Calculated properties

With ωB97M-V//ωB97X-D3(BJ), we obtain for the gas-phase dissociation Hf(MeCp)(NMe2)⁺ (rearranged) → Hf(MeCp) + NMe2⁺ (remark: not checked against measurements; a ground state's spin is unsure; the ion is taken intact, though it has a lower isomer) a dissociation energy D_0 of 7.22 eV.
With ωB97M-V//ωB97X-D3(BJ), we obtain for the gas-phase dissociation Mg(thd)2⁺ → Mg(thd) + thd⁺ (rearranged) (thd: 2,2,6,6-tetramethyl-3,5-heptanedionato) (remark: not checked against measurements) a dissociation energy D_0 of 3.95 eV.
Calculations on the gas-phase dissociation NOI⁺ → NO⁺ + I with ωB97M-V//ωB97X-D3(BJ) (remark: not checked against measurements) yield a dissociation energy D_0 of 0.77 eV.
With ωB97M-V//ωB97X-D3(BJ), we obtain for the gas-phase dissociation Rh(acac)(C2H4)2⁺ → Rh(C2H4)2 + acac⁺ (rearranged) (acac: acetylacetonato) (remark: not checked against measurements) a dissociation energy D_0 of 4.84 eV.
With ωB97M-V//ωB97X-D3(BJ), we obtain for bond cleavage in gaseous MoOClBr⁻ yielding MoOBr⁻ and a neutral Cl atom (remark: not checked against measurements; a ground state's spin is unsure) a dissociation energy D_0 of 5.11 eV.
Calculations on the gas-phase dissociation WF3Cl⁺ → WF2Cl⁺ + F with ωB97M-V//ωB97X-D3(BJ) (remark: not checked against measurements; a ground state's spin is unsure) yield a dissociation energy D_0 of 4.97 eV.
Calculations on the gas-phase dissociation MoOCl(NEtMe)⁺ → MoO(NEtMe) + Cl⁺ with ωB97M-V//ωB97X-D3(BJ) (remark: not checked against measurements) yield a dissociation energy D_0 of 10.03 eV.
With ωB97M-V//ωB97X-D3(BJ), we obtain for the gas-phase dissociation HfCl4(PMe3)⁺ → HfCl4 + PMe3⁺ (remark: not checked against measurements) a dissociation energy D_0 of 0.36 eV.
Calculations on the reaction SiO2⁺(g) → SiO⁺(g) + O(g) with ωB97M-V//ωB97X-D3(BJ) (remark: not checked against measurements) yield a dissociation energy D_0 of 3.17 eV.
With ωB97M-V//ωB97X-D3(BJ), we obtain for the gas-phase dissociation ZrCl3(NHtBu)⁺ → ZrCl3⁺ + NHtBu (remark: not checked against measurements) a dissociation energy D_0 of 3.27 eV.
Calculations on gas-phase fragmentation of the AlH(CF3)⁻ anion to H⁻ and neutral Al(CF3) with ωB97M-V//ωB97X-D3(BJ) (remark: not checked against measurements) yield a dissociation energy D_0 of 2.87 eV.
Calculations on W(OH)⁺(g) → W(g) + OH⁺(g) with ωB97M-V//ωB97X-D3(BJ) (remark: not checked against measurements; includes a large, rough spin-orbit shift; a ground state's spin is unsure) yield a dissociation energy D_0 of 10.13 eV.
With ωB97M-V//ωB97X-D3(BJ), we obtain for the gas-phase dissociation BHI2⁺ (rearranged) → BI2 + H⁺ (remark: not checked against measurements) a dissociation energy D_0 of 8.39 eV.
With ωB97M-V//ωB97X-D3(BJ), we obtain for bond cleavage in gaseous WOBr4⁻ yielding WOBr3⁻ and a neutral Br atom (remark: not checked against measurements; unsure, as CCSD(T) disagrees) a dissociation energy D_0 of 3.20 eV.
Calculations on the gas-phase dissociation Zr(NH2)2(NMe2)2⁺ → Zr(NH2)2(NMe2) + NMe2⁺ with ωB97M-V//ωB97X-D3(BJ) (remark: not checked against measurements; a ground state's spin is unsure; the ion is taken intact, though it has a lower isomer) yield a dissociation energy D_0 of 5.58 eV.
Calculations on the gas-phase dissociation Ru(iPrCp)⁻ → Ru + iPrCp⁻ with ωB97M-V//ωB97X-D3(BJ) (remark: not checked against measurements; a ground state's spin is unsure; an atom's spin-orbit lowering may be too small) yield a dissociation energy D_0 of 1.99 eV.
With ωB97M-V//ωB97X-D3(BJ), we obtain for the gas-phase dissociation SiF2(NMe2)⁺ → SiF2 + NMe2⁺ (remark: not checked against measurements; a ground state's spin is unsure; the ion is taken intact, though it has a lower isomer) a dissociation energy D_0 of 3.67 eV.
Calculations on the gas-phase unimolecular decomposition of the Si(OH)3 cation to the Si(OH)2 cation and neutral OH with ωB97M-V//ωB97X-D3(BJ) (remark: not checked against measurements) yield a dissociation energy D_0 of 5.74 eV.
Calculations on the reaction InHCl⁺(g) → InH⁺(g) + Cl(g) with ωB97M-V//ωB97X-D3(BJ) (remark: not checked against measurements) yield a dissociation energy D_0 of 3.38 eV.
Calculations on the gas-phase dissociation NHEt⁺ (rearranged) → C2H5 + NH⁺ (parent molecule: ethylaminyl radical) with ωB97M-V//ωB97X-D3(BJ) (remark: not checked against measurements; a ground state's spin is unsure) yield a dissociation energy D_0 of 11.52 eV.
Calculations on the gas-phase dissociation SiF3(OPh)⁻ → SiF3⁻ + OPh with ωB97M-V//ωB97X-D3(BJ) (remark: not checked against measurements; the ion is at best metastable) yield a dissociation energy D_0 of 1.69 eV.
Calculations on the gas-phase dissociation AlH(OiPr)⁺ → Al(OiPr)⁺ + H with ωB97M-V//ωB97X-D3(BJ) (remark: not checked against measurements) yield a dissociation energy D_0 of 3.40 eV.
With ωB97M-V//ωB97X-D3(BJ), we obtain for bond cleavage in gaseous SiHF2I⁻ yielding SiHFI⁻ and a neutral F atom (remark: not checked against measurements) a dissociation energy D_0 of 4.66 eV.
With ωB97M-V//ωB97X-D3(BJ), we obtain for the gas-phase reaction WF5(SH)⁻ → WF5⁻ + SH (remark: not checked against measurements; far from the other functionals) a dissociation energy D_0 of 3.25 eV.
With ωB97M-V//ωB97X-D3(BJ), we obtain for the gas-phase dissociation CH2NHMe⁻ → NHMe⁻ + CH2 (parent molecule: methylaminomethyl radical) (remark: not checked against measurements; more diffuse functions might bind the anion more; the ion is at best metastable) a dissociation energy D_0 of 3.37 eV.
Calculations on the gas-phase dissociation TeEtCl⁺ → TeEt + Cl⁺ with ωB97M-V//ωB97X-D3(BJ) (remark: not checked against measurements) yield a dissociation energy D_0 of 7.43 eV.
With ωB97M-V//ωB97X-D3(BJ), we obtain for the gas-phase dissociation SiMe2(NC4H8)⁺ → SiMe2 + NC4H8⁺ (rearranged) (ligand: pyrrolidino) (remark: not checked against measurements) a dissociation energy D_0 of 2.77 eV.
With ωB97M-V//ωB97X-D3(BJ), we obtain for the gas-phase dissociation SbMe2(NHMe)⁻ → SbMe(NHMe) + CH3⁻ (remark: not checked against measurements; the ion is at best metastable) a dissociation energy D_0 of 1.69 eV.
With ωB97M-V//ωB97X-D3(BJ), we obtain for the ZrCl + O⁺ dissociation channel of isolated ZrOCl⁺ (remark: not checked against measurements; a ground state's spin is unsure) a dissociation energy D_0 of 14.43 eV.
With ωB97M-V//ωB97X-D3(BJ), we obtain for bond cleavage in gaseous ZrOI2⁻ yielding ZrOI⁻ and a neutral I atom (remark: not checked against measurements; includes a large, rough spin-orbit shift; spin-contaminated) a dissociation energy D_0 of 4.27 eV.
With ωB97M-V//ωB97X-D3(BJ), we obtain for the gas-phase dissociation Sn(iPr)(NMe2)3⁻ → Sn(NMe2)3 + iPr⁻ (remark: not checked against measurements) a dissociation energy D_0 of 2.72 eV.
Calculations on bond cleavage in gaseous ScI2(OH)⁻ yielding ScI(OH)⁻ and a neutral I atom with ωB97M-V//ωB97X-D3(BJ) (remark: not checked against measurements) yield a dissociation energy D_0 of 4.13 eV.